Calculated properties

compound  case  method  remark  core-level Ga 2p3/2 binding-energy shift (relative to the substrate's own line) [eV]
bare, unpassivated amorphous InGaZnO4  surface Ga atom (bonded to 4 O, and to S of the adsorbate; 1.7 Å below the adsorbate-free surface's top heavy atom) beside intact adsorbed EtSH, surface coverage 0.86 nm⁻²  PBEsol ΔSCF on r2SCAN+rVV10 geometries  its lab check passed, but had no case like this; one small patch, and a learned potential made the glass; at best metastable, as a reacted form is lower  -0.18